Crystal  Symmetry  Case  Functional  Remark  Result
InGaAlAs3  P3m1  Si substituting for Ga, 1 in 4  PBEsol+D3  doubtful  total magnetic moment per cell 0.323 Bohr magnetons; largest on-site spin moment 0.036 Bohr magnetons
rhombohedral ScAlO₃  #155  point defect Mg_Al, x_Mg = 25%  r2SCAN  -  total magnetic moment per cell 1 Bohr magnetons; largest on-site spin moment 0.101 Bohr magnetons
As2Se3  -  I substituting for Se (site 1 of 3) in a sheet, 16.7% I  SCAN  doubtful  total magnetic moment per cell 1 Bohr magnetons
orthorhombic SiC  #38  vanadium incorporated on the silicon sublattice (next to 4 C), (001) biaxial strain ε∥ = +3% (ordered-cell indexing), 1 of 16 sublattice sites  revPBE  -  total magnetic moment per cell 1 Bohr magnetons; largest on-site spin moment 0.971 Bohr magnetons
B4 MgSe  -  point defect Cuᵢ⁰, 36-atom simulation cell  PBEsol  doubtful: the moment doesn't fit the electron count, so bands are partly filled on this k-mesh  total magnetic moment per cell 0.750 Bohr magnetons; largest on-site spin moment 0.122 Bohr magnetons
rhombohedral BiCrO₃  #155  point defect V_O⁰ (6-fold site), 30-atom simulation cell  PBE  -  total magnetic moment per cell 19.96 Bohr magnetons; largest on-site spin moment 3.438 Bohr magnetons
rhombohedral MgSiO₃  #155  point defect V_Mg⁰, 40-atom simulation cell  PBEsol  -  total magnetic moment per cell 2 Bohr magnetons; largest on-site spin moment 0.304 Bohr magnetons
rhombohedral CrGaO₃  #161  point defect V_O⁰, 40-atom simulation cell  PBEsol  -  total magnetic moment per cell 24 Bohr magnetons; largest on-site spin moment 2.903 Bohr magnetons
rutile (TiO₂)  -  point defect V_Ti⁰, 24-atom simulation cell  PW91  -  total magnetic moment per cell 4 Bohr magnetons; largest on-site spin moment 0.903 Bohr magnetons
triclinic MgCd₂ZnSe₄  #1  point defect Bi_Cd (site 2 of 2), 1 out of 8  PBEsol  doubtful: the moment doesn't fit the electron count, so bands are partly filled on this k-mesh  total magnetic moment per cell 0.749 Bohr magnetons; largest on-site spin moment 0.211 Bohr magnetons
trigonal Pb₃BrI₅  #156  point defect Te_I (site 1 of 5), 1 out of 20  optB88-vdW  -  total magnetic moment per cell 1 Bohr magnetons; largest on-site spin moment 0.251 Bohr magnetons
orthorhombic ordered Zr₀.₅Ti₀.₅O₂  #26  point defect Cl_O (next to 2 Zr), 1 out of 16  LDA+U  doubtful  total magnetic moment per cell 1 Bohr magnetons; largest on-site spin moment 0.291 Bohr magnetons